{"formula": "ZnVAs2S6", "sg": "No. 5", "xc": "r2SCAN+rVV10", "K0 [GPa]": 37}
{"formula": "Na4AgCl5", "sg": "No. 71", "xc": "r2SCAN+rVV10", "K0 [GPa]": 33}